compound	symmetry	case	functional	remark	E_surf [J m⁻²]	measured
Mn3Ir	P6_3/mmc, #194	(10-10) surface plane, 13.4 Å thick	DFT (PBE)	doubtful	2.73	-
GaAl3As4	Cm	(010) surface, 9.9 Å film	SevenNet-l3i5 (machine-learned potential)	-	0.59	-
monoclinic ZrO2	-	(010) surface plane, 10.5 Å thick	DFT (PBE)	-	2.19	ZrO2 (monoclinic, P21/c): mean surface energy 3.4 J/m² (surface enthalpy, anhydrous surface, averaged over facets, calorimetry on nanoparticles)
Sn3Ge	C2/c, #15	(001) surface plane, 7.9 Å thick	DFT (PBEsol)	-	0.49	-